First-principles data

Crystal, Symmetry, Method, Remark, Pd3Sn4–Pt3Sn4 mixing energy (C2/m endmembers as reference) [meV/atom]
Pd2PtSn4, No. 12, AM05, doubtful: it includes the strain energy of another functional's geometry, -20.43